DFT results

Compound	Space group	Theory	Density [g/cm³]	Energy above competing phases [meV/atom]	Cohesive energy [eV/atom]	States at Fermi level [per eV per atom]
AgPd₃S₄	No. 84	DFT (r2SCAN)	6.29	23	3.72	0.27